With r2SCAN+rVV10//rev-vdW-DF2, we obtain for SiFCH₃(a) → CH₃(a) + SiF(a) on the molybdenum (110) surface (remark: not checked against measurements) a ΔEr (each adsorbed species calculated separately) of -0.87 eV. With optB88-vdW//rev-vdW-DF2, we obtain for CH₃C(O)₂CHC(CH₂)O(a) → CH₃C(O)₂CHC(CH)O(a) + H(a) on the Ru(10-15) facet (remark: not checked against measurements) a ΔEr (each adsorbed species calculated separately) of 0.48 eV.